Simulation summary

| crystal | symmetry | system | functional | remark | energy of substitution [eV] |
|---|---|---|---|---|---|
| Cu4Sn3Bi | Pmm2 | Sb substituting for Bi, 1 in 4 | MACE-MPA-0 (machine-learned potential) | - | -0.28 |
| TaSe2 | P-6m2 | Sb substituting for Se (site 3 of 4), 1 in 24 | rVV10 | - | 2.03 |
| hexagonal Ti3Ir2Sn3 | P-62m, no. 189 | point defect Hf_Ti, 1 in 9 | hybrid DFT (HSE06) | - | -0.05 |
| monoclinic Ba2WO3F4 | Cc, no. 9 | point defect Br_O (site 3 of 3), 1 in 12 | WC | doubtful: it includes the strain energy of another functional's geometry | 5.16 |
| monoclinic MoAl5 | C2/c, no. 15 | point defect Y_Mo, 1 in 6 | hybrid DFT (HSE06) | - | 1.48 |
| andalusite (Al2SiO5) | - | point defect In_Al (6-fold site), 1 in 8 | TPSS | doubtful: it includes the strain energy of another functional's geometry | 4.56 |
| trigonal SrCaGe | P31m, no. 157 | point defect Zr_Sr, 1 in 9 | optPBE-vdW | doubtful: it includes the strain energy of another functional's geometry | 1.79 |
| L10 TiAl | - | point defect In_Al, 1 in 16 | DFT-PBEsol | - | 0.44 |
| TiMo3Te8 | Pmm2 | Bi substituting for Te (site 3 of 4), 1 in 16 | r2SCAN+rVV10 | - | 1.30 |
| triclinic GeSi3C3Sn | P1, no. 1 | point defect N_C (site 6 of 6), 1 in 12 | DFT (LDA) | doubtful: it includes the strain energy of another functional's geometry | -1.02 |
| orthorhombic ordered Cd0.5Zn0.5S | Pmm2, no. 25 | point defect Se_S (next to 4 Cd), 1 in 12 | DFT-PBEsol | - | 0.25 |
| monoclinic Ga4Al3AsSb6 | Cm, no. 8 | point defect Si_Ga (site 3 of 4), 1 in 12 | optB88-vdW | doubtful: it includes the strain energy of another functional's geometry | 1.12 |